Computed values

## zinc telluride (ZnTe), Ag_i
r2SCAN+rVV10 results
silver Bader net charge at a total defect charge of +1: 0.22 e

## YAG (yttrium aluminum garnet), Ag_i
r²SCAN results
silver Bader net charge at a total defect charge of +3: 1.11 e
silver Bader net charge at a total defect charge of +2: 0.79 e
silver Bader net charge at a total defect charge of +1: 0.43 e

## gallium(III) antimonide (GaSb), Ag_Ga
r2SCAN+rVV10 results
remark: this charge state isn't settled
silver Bader net charge at a total defect charge of 0: -0.18 e